Simulation summary

According to r2SCAN ΔSCF on r2SCAN+rVV10 geometries, a C atom (in C4H10AlO; bonded to 3 H and Al) of the adsorbed product of the step O-H* + AlMe2(OiPr) → O-AlMe(OiPr)* + CH4 on hydroxylated β-Ga2O3(010), with 5.8 terminal OH and 5.8 bridging OH per nm² (coverage 0.73 per nm²) (remark: not checked against measurements; the product may have lower forms) has a core-level C 1s binding-energy shift (relative to C bonded to 3 H and Al in gaseous AlMe2(OiPr)) of -1.26 eV, an initial-state part of the C 1s shift (relative to C bonded to 3 H and Al in gaseous AlMe2(OiPr)) of -0.27 eV and a final-state (screening) part of the C 1s shift (relative to C bonded to 3 H and Al in gaseous AlMe2(OiPr)) of -0.99 eV.
According to HSE06 ΔSCF on r2SCAN+rVV10 geometries, a C atom (in CH3; bonded to 3 H, and to Al of the surface) of reacted SiMe3(NMe2) (split into C4H12NSi (on Al and O) and CH3 (on Al)) on bare a-Al2O3 (0.90 nm⁻² coverage) (remark: not checked against measurements; one small patch, and a learned potential made the glass; other products may be lower) has a core-level C 1s binding-energy shift (relative to C bonded to 3 H and Si in gaseous SiMe3(NMe2)) of -0.65 eV.